Calculated properties

When a C$_\text{O}$-C$_\text{O}$ pair in monoclinic ZrO$_2$ (P2$_1$/c, No. 14) (defect charge +2, O site with CN = 3, host d(O–Zr) = 2.05–2.16 Å) is calculated with r2SCAN (remark: such values missed their lab check, which had only other elements), the initial-state Zr 3d core-level shift ΔE$_B$ with respect to the perfect crystal for the atom at 2.3 Å from the defect centre is 0.45 eV, the initial-state contribution to the Zr 3d XPS binding-energy shift from the pristine crystal, averaged over 2 atoms 2.9 Å from the defect centre is 0.39 eV, the initial-state ΔE$_B$(Zr 3d), defective minus perfect crystal, for a single atom 3.0 Å from the defect centre (lower signed value of 2 site types there) is 0.42 eV, the initial-state Zr 3d core-level binding energy shift relative to the pristine crystal for an atom 3.0 Å from the defect center (higher value of 2 inequivalent site types at that distance) is 0.62 eV and the initial-state Zr 3d core-level shift ΔE$_B$ with respect to the perfect crystal for the atom at 3.3 Å from the defect centre is 0.56 eV.